| compound | case | method | remark | electric quadrupole coupling constant C_Q of the O-17 nucleus [MHz] |
|---|---|---|---|---|
| low-density amorphous InGaZnO$_4$ (4.75 g/cm³) | O atom (bonded to 2 In and 1 Ga; 2.79 Å from the defect) at interstitial H (charge -1; as H on metal; nearest metals Ga at 1.5 Å, In at 3.0 Å, Ga at 3.2 Å, Ga at 3.4 Å and Ga at 3.5 Å) | LAK on r2SCAN geometries | such values missed their lab check; a learned potential made the glass; usually not the lowest form at this charge | 4.50 |